Simulation summary

1. single Co adatom on Al(111) with 0.25 ML Mo substituted into the top layer: transition-state theory on r2SCAN+rVV10 with PBEsol's prefactor (remark: not checked against measurements; the adatom is metastable, as it's lower once it enters or rearranges the surface; the adatom is partly embedded, or the surface buckles under it; functionals disagree on its spin; the slab's magnetism may be an artefact; the added element's arrangement is assumed) single-path hopping rate in the most favorable direction at 25 °C 240000 s⁻¹, single-path hopping rate in the most favorable direction at 100 °C 7.3e+06 s⁻¹, single-path hopping rate in the most favorable direction at 250 °C 3.6e+08 s⁻¹, single-path hopping rate in the most favorable direction at 400 °C 3.2e+09 s⁻¹